Simulation summary

With LDA, we obtain for perovskite SrZrO3 with 4 Ca for Sr in 8 formula units (one quasi-random cell, stress-free, space group Pm, pseudocubic axes a ≤ b ≤ c) (remark: the same calculation in PBEsol on the r2SCAN+rVV10 structure missed its lab check) an optical dielectric constant along the a axis of 4.64, a b-axis optical permittivity of 4.68 and a cc component of the high-frequency dielectric tensor ε∞ of 4.72. With HSE06 ΔSCF on r2SCAN+rVV10 geometries, we obtain for a surface O atom (bonded to Si, and to Hf of the adsorbate; 0.3 Å below the adsorbate-free surface's top heavy atom) beside the adsorbed product of the step O-HfCl3* + H2 → O-HfHCl2* + HCl (earlier: HfCl4 binds at O-H and loses Cl as HCl) on α-cristobalite SiO2(101) with 4.9 single silanols per nm² (coverage 0.61 per nm²) (remark: its lab check passed, but had no case like this; the product may have lower forms) an O 1s BE (vs. E_vac of the adsorbate-free surface, one-point calibration to experiment) of 537.22 eV and an O 1s relative binding energy (substrate line set to zero) of -0.73 eV. With LDA + Kubo-Greenwood on PBEsol geometries, we obtain for randomly placed Ge atoms on Si sites in nickel monosilicide in Pnma, no. 62 (6.2 per 100 lattice sites, or 12% of the Si sites, atoms at rest, averaged over directions) (remark: not checked against measurements; the extrapolation to zero broadening is over 20% unsure; may be somewhat high, as the method gives the perfect crystal a resistivity too) a ρ_res of 3.5 micro-ohm cm and a residual electrical resistivity normalized by defect concentration of 0.56 μΩ cm per % of sites. With r2SCAN, we obtain for nickel monoaluminide in Pm-3m, no. 221 a ΔEf of -0.69 eV atom⁻¹. Measurements on NiAl (Pm-3m) find a formation enthalpy of -118.5 kJ/mol (β).